First-principles data

Compound & Functional & Remark & Result \\
\hline
isolated Mo adatom on Al(111) whose top layer contains Ta at a fraction of 1/4 & transition-state theory on PBEsol with r²SCAN+rVV10's prefactor & not checked against measurements; the added element's arrangement is assumed; the prefactor is assumed, and may be tenfold off & rate per path of exchange with a surface atom (25 °C) 7.3e-08 s⁻¹; rate per path of exchange with a surface atom (100 °C) 0.00081 s⁻¹; rate per path of exchange with a surface atom (250 °C) 33 s⁻¹; rate per path of exchange with a surface atom (400 °C) 12000 s⁻¹ \\
Nb_1 on Cu(110) & transition-state theory on PBEsol with r²SCAN+rVV10's prefactor & the same calculation in r2SCAN+rVV10 missed its lab check on barriers; the adatom is metastable, as it's lower once it enters or rearranges the surface; functionals disagree on its spin; the prefactor is assumed, and may be tenfold off & rate per path of exchange with a surface atom (25 °C) 1.3e+10 s⁻¹; rate per path of exchange with a surface atom (100 °C) 3.6e+10 s⁻¹ \\